DFT results

Compound & Symmetry & Case & Theory & Remark & Surface formation energy [J/m^2] \\
\hline
FeCo$_{4}$Al$_{3}$ & P4/mmm & (110) surface, t$_{film}$ = 6.0 Å & r2SCAN & doubtful & 2.4 \\
LaRhGe & P63/mmc & (11-20) surface, 6.4 Å film & r2SCAN & - & 1.3 \\
Cu2NiO3 & Pmmn & (100) surface, 5.9 Å film & MACE-MPA-0 (machine-learned potential) & not the ground state & 1.0 \\
Ag$_{2}$In$_{3}$ & C2/m & (100) surface, t$_{film}$ = 9.0 Å & optB88-vdW & - & 0.5 \\
Co$_{6}$PdNi & P3m1 & (11-20) surface, t$_{film}$ = 3.8 Å & EAM (force field) & - & 2.1 \\
ytterbium nickel borocarbide (YbNi$_{2}$B$_{2}$C) & I4/mmm & (100) surface, t$_{film}$ = 3.5 Å & MACE-MPA-0 (machine-learned potential) & - & 1.8 \\
Ta$_{5}$NbW$_{6}$ & Immm & (001) surface, t$_{film}$ = 13.6 Å & HSE06 & doubtful: it includes the strain energy of another functional's geometry & 3.2 \\
Hf2Ti4In3 & C2/m & (100) surface, 20.7 Å film & HSE06 & doubtful: it includes the strain energy of another functional's geometry & 1.7 \\
CaRuNiSi$_{2}$ & I-4m2 & (100) surface, t$_{film}$ = 4.0 Å & HSE06 & doubtful: it includes the strain energy of another functional's geometry & 1.8 \\
Mg6AuGa & I4/mmm & (100) surface, 12.3 Å film & OFR2 & doubtful: it includes the strain energy of another functional's geometry & 0.7 \\
PbCdSnTe$_{3}$ & Imm2 & (100) surface, t$_{film}$ = 8.8 Å & HSEsol+SOC & doubtful: it includes the strain energy of another functional's geometry & 0.3 \\
orthorhombic silver aluminium oxide & - & (100) surface, t$_{film}$ = 10.7 Å & HISS+SOC & doubtful: it includes the strain energy of another functional's geometry & 1.2 \\
Hf$_{4}$AlP & P4/mcc & (101) surface, t$_{film}$ = 6.1 Å & r2SCAN & - & 2.1 \\
CaNi$_{2}$ & P6$_{3}$/mmc & (10-10) surface, t$_{film}$ = 13.0 Å & r2SCAN & - & 1.1 \\
V$_{5}$GaAl$_{2}$ & I4/mmm & (100) surface, t$_{film}$ = 3.7 Å & r2SCAN+SOC & doubtful: it includes the strain energy of another functional's geometry & 2.1 \\
Y$_{6}$BiSe$_{5}$ & C2/m & (010) surface, t$_{film}$ = 6.1 Å & PBEsol & - & 1.0 \\
Ni$_{2}$InGa$_{2}$ & P-3m1 & (0001) surface, t$_{film}$ = 9.7 Å & mBEEF & doubtful: it includes the strain energy of another functional's geometry & 1.5 \\
strontium selenite (SrSeO$_{3}$) & P2$_{1}$/m & (100) surface, t$_{film}$ = 16.9 Å & r2SCAN+D3(BJ) & doubtful: it includes the strain energy of another functional's geometry & 0.8 \\
Hf2Al & I4/mcm & (100) surface, 13.5 Å film & PET-OMAD-S (machine-learned potential) & - & 2.1 \\
FePtCu & Imm2 & (100) surface, t$_{film}$ = 6.7 Å & EAM (force field) & - & 2.6 \\
NiAgBi$_{2}$ & P-3m1 & (10-10) surface, t$_{film}$ = 11.1 Å & HSE06 & doubtful: it includes the strain energy of another functional's geometry & 0.6 \\
thortveitite-type manganese(II) diarsenate & - & (110) surface, t$_{film}$ = 15.7 Å & HSE06 & not the ground state & 0.4 \\
OsTlO$_{3}$ & R-3 & (11-20) surface, t$_{film}$ = 10.7 Å & HSE06 & doubtful: it includes the strain energy of another functional's geometry & 0.2 \\
potassium hexafluorobromate(V) (KBrF$_{6}$) & R-3m & (11-20) surface, t$_{film}$ = 7.7 Å & optPBE-vdW & doubtful: it includes the strain energy of another functional's geometry & 0.2 \\
Au4Ag3Al & P4/mmm & (110) surface, 6.3 Å film & EAM (force field) & - & 1.0 \\
Mg$_{3}$TiRh$_{4}$ & R-3m & (11-20) surface, t$_{film}$ = 4.3 Å & r2SCAN+D3(BJ) & doubtful: it includes the strain energy of another functional's geometry & 2.1 \\
Zr$_{2}$CoNiSb$_{2}$ & I-42d & (110) surface, t$_{film}$ = 8.5 Å & HISS & doubtful: it includes the strain energy of another functional's geometry & 1.6 \\
AgIn$_{8}$ & I4/mmm & (100) surface, t$_{film}$ = 4.9 Å & SevenNet-0 (machine-learned potential) & - & 0.3 \\
Hf$_{2}$VPt & P4/mmm & (110) surface, t$_{film}$ = 9.2 Å & r2SCAN & - & 1.6 \\
Ti3MnPd4 & P4/mmm & (110) surface, 8.7 Å film & r2SCAN & - & 2.0 \\
AuCu$_{2}$In$_{4}$ & C2/m & (100) surface, t$_{film}$ = 10.7 Å & PBEsol & - & 1.0 \\
BaRhPtIn$_{2}$ & P4/nmm & (100) surface, t$_{film}$ = 7.0 Å & HSE06 & doubtful: it includes the strain energy of another functional's geometry & 0.9 \\